- Sn2Al3FeSc3 [No. 189]: r2SCAN + spin-orbit coupling orbital moment per Fe atom (M ∥ c) 0.049 μ_B, Fe orbital moment for magnetization along the b axis 0.038 μ_B
- In8Sn3 [C2/m]: DFT (r2SCAN) energy above hull (E_hull) 75 meV atom⁻¹
- monoclinic Cu2GeS3 [Cc], Mn on Cu's site, site 4a at 0.0 0.25 0.5, in the growth that favours it most: r2SCAN with HSE06 band edges (remark: further charges may be stable) formation energy with the Fermi level at midgap 0.59 eV
- AlCr2 [No. 139]: r2SCAN + spin-orbit coupling magneto-crystalline anisotropy energy density K_MCA 0.11 MJ/m³, MCA energy 0.013 meV per magnetic atom
- InxAl1−xN (x = 0.25)/InxGa1−xN (x = 0.125) interface, (0001) orientation, at the in-plane lattice constant of GaN: HSE06 + spin-orbit coupling (remark: this method failed a lab check: barrier for holes) valence band step from In0.125Ga0.875N to In0.25Al0.75N -0.475 eV
- Pt2PdCo5 [No. 139]: r2SCAN + spin-orbit coupling orbital moment per Pd atom (M ∥ c) -0.001 μ_B, orbital moment per Pt atom (M ∥ c) 0.107 μ_B, platinum orbital moment m_orb for S ∥ a 0.109 μ_B
- α-HIO3, at 300 K: r2SCAN+rVV10 Cv-weighted anharmonic phonon linewidth as % of frequency 2.6
- Au4PtMg [No. 15]: DFT (r2SCAN) principal EFG component Vzz at the Pt site 8.12 ×10²¹ V/m², quadrupole asymmetry parameter for platinum 0.34
- SmN [Fm-3m]: DFT (r2SCAN) formation energy per atom -1.74 eV per atom; vs lab value: formation enthalpy = -330 kJ/mol, or -1.71 eV/atom (rock salt)
- NbOsB [Pbam], 189Os Mössbauer spectrum: DFT (r2SCAN) average Mössbauer isomer shift with respect to the iridium-189 source -0.26 mm/s
- Al3IrLa3Si2 [No. 189], Ir-193 Mossbauer data: DFT (r2SCAN) quadrupole splitting ΔEQ of Ir 0.14 mm/s, principal EFG component Vzz at the Ir site 0.91 ×10²¹ V/m², quadrupole asymmetry parameter for iridium 0.00
- CsVS3 [P-1]: r2SCAN+rVV10 shifted to the HSE06 gap refractive index for 589 nm light polarised at an angle of 43° to the a-axis 2.34, refractive index for 589 nm light polarised at an angle of 47° to the a-axis 2.67, RI at 589 nm (vibration direction 22° from b) 2.97
- Zn4Au3AgLa2 [No. 115]: DFT (r2SCAN) principal EFG component Vzz at the Ag site -0.32 ×10²¹ V/m²
- B-Ta2O5, vanadium replacing Ta: hybrid DFT (HSE06) transition level ε(4+/2+) measured from the VBM 0.57 eV, transition level ε(4+/2+) measured down from the CBM 4.13 eV, transition level ε(2+/0) measured from the VBM 1.08 eV, transition level ε(2+/0) measured down from the CBM 3.62 eV, transition level ε(0/-) measured from the VBM 2.23 eV, transition level ε(0/-) measured down from the CBM 2.47 eV
- IrRh6Cr [No. 123], Ir-193 Mossbauer data: DFT (r2SCAN) quadrupole splitting ΔEQ of Ir 0.67 mm/s, principal EFG component Vzz at the Ir site 4.33 ×10²¹ V/m², quadrupole asymmetry parameter for iridium 0.10
- I-42d CdSnP2(100)/I-42d MgGeAs2(001) heterostructure, lattice match 3: hybrid DFT (HSE06) (remark: not checked against measurements) valence band step from MgGeAs2 to CdSnP2 -0.14 eV